Simulation summary

The etch step (*O)3SiF + HF(g) + H2O(g) → (*O)2SiF2 + *OH + H2O(g) (HF breaking the Si-O back bond, with H2O as the proton's relay) on α-quartz SiO2(10-10) with 7.6 vicinal silanols per nm² (in-plane supercell area: 1.31 nm2) was studied in HSE06-D3(BJ)//r2SCAN+rVV10 (remark: not checked against measurements; a better way to the gas may need less; the reference surface relaxed to a lower form), where its desorption energy of the gaseous product equals 0.46 eV.